| compound | space group | case | measured | functional | remark | magnetic moment per atom [μB per atom] |
|---|---|---|---|---|---|---|
| hexagonal tricobalt nitride | - | +1.5% [0001] uniaxial strain | - | GGA-PBEsol | - | 0.62 |
| FeGa2Te4 | P-42m | ε = -3.6% along [001], all other strain components zero | - | TM | not the ground state | 0.57 |
| Sr2TiRuO6 | I4/m | - | - | r2SCAN meta-GGA | - | 0.20 |
| VClBr3 | Pmn21 | 1 GPa | - | r2SCAN+rVV10 | - | 0.20 |
| Fe3Si | Fm-3m | -2.4% uniaxial strain along [001] | unstrained Fe3Si (DO3, Fm-3m): saturation moment per atom 1.2 μB (extrapolated to 0 K) | HISS | - | 2.08 |
| SrCr2C2 | I4/mmm | - | - | HSE06 hybrid DFT | - | 0.97 |
| CmCo2 | Fd-3m | - | - | r2SCAN meta-GGA | not the ground state | 2.98 |
| PdPtNi8 | P4/m | - | - | AM05 | - | 0.59 |
| WPt2Ni | I4/mmm | keeping the TaPt2Ni lattice | - | GGA-PBEsol | - | 0.00 |
| Sc3VO4Br4 | Fmm2 | 3 GPa | - | vdW-DF | - | 0.17 |
| Ce2BiO2 | I4/mmm | - | - | PBEsol+SOC | - | 0.20 |
| CoWF6 | R-3 | - | - | optB88-vdW | - | 0.12 |